First-principles data

According to r2SCAN meta-GGA, a neutral O-site vacancy (V_O) in orthorhombic perovskite strontium molybdenum trioxide (Imma, orthorhombic) (O-rich) has a defect formation energy of 5.54 eV. According to the study of adsorption in HSE06 (starting from r²SCAN's structures), a ScNi3Si2(11-3) slab (C2/m, monoclinic) has a ΔE_H* (HSE06) of -0.80 eV, an E_ads of CH3 (HSE06) of 0.20 eV and an atomic hydrogen adsorption energy minus CH3 adsorption energy with the HSE06 hybrid functional of -1.00 eV. At the r²SCANh level, MnIn7Ga24N32 (P-43m) (remark: the magnetic order is undecided) shows a largest atom-resolved magnetic moment of 3.25 μB and a μ0M of 0.06 T. At the r2SCAN meta-GGA level, a Li3Ni4Al2(0001) slab (P-3m1, trigonal) (no spin) shows a work function φ of 2.65 eV. According to r²SCAN+rVV10, a Ge2Te2Se(150) slab (Cmc21, orthorhombic) has a work function φ of 5.07 eV. At the r2SCAN meta-GGA level, NaTi2SbO6 (P4mm, tetragonal) shows a mass density of 4.38 g/cm3, an energy relative to the most stable decomposition products of 43 meV/atom and a cohesive energy per atom of 5.63 eV/atom. According to r2SCAN meta-GGA, a C interstitial defect (C_i) in Ti2InN MAX phase has a single-atom carbon binding energy in the host of -2.60 eV, a ΔV on adding one C atom of 9.6 Å³ and a net cell magnetic moment change ΔM for one added C atom of 1.35 μB. According to r²SCAN, against HSE06's band edges, a Cl interstitial defect (Cl_i) in Bi12SnO20 (I23, cubic) has a donor CTL below the CB minimum of 2.44 eV, an acceptor ionisation energy (EA − EV) of 1.07 eV and a depth of the deepest CTL from the closest band edge of 1.07 eV. At the r2SCAN meta-GGA level, the (110) surface of PbCuAsO4 (P-1) shows an E_surf of 0.34 J/m^2. At the r²SCANh level, TbCoO3 (Pnma) (remark: 4f levels left out) shows a calculated band gap Eg of 2.44 eV. At the r2SCAN meta-GGA level, a Mg7Al22O40(001) slab (Cm, monoclinic) (remark: may be polar) shows an E_surf of 2.85 J/m^2. At the RPBE level, a CuSn2Sb3(11-1) slab (Cc, monoclinic) (remark: on the CuSn side of (11−1), C next to Sn, O to Sb and Sn, at a higher saddle than the lowest, with the bond at 1.75 Å) shows a DFT-RPBE transition state energy for dissociative chemisorption of CO2 of 1.75 eV. According to r²SCAN+U, SrBiFeTiO6 (P21, monoclinic) has a largest atom-resolved magnetic moment of 3.93 μB, a μ0M of 0.00 T and an E(lowest non-FM order) − E(FM) of -14 meV per magnetic atom. According to r2SCAN meta-GGA, Ti4SiN2 (Cmcm, orthorhombic) has a shear modulus G of 118 GPa and an elastic modulus (E) of 298 GPa. According to r²SCAN+rVV10, a neutral Sb vacancy in InSb2Se3 (C2/m) has a vacancy-induced change in total magnetic moment of 0.00 μB. At the r²SCAN+rVV10 level, Bi8MoAs7S24 (P1) shows a volume of 23.7 A^3/atom.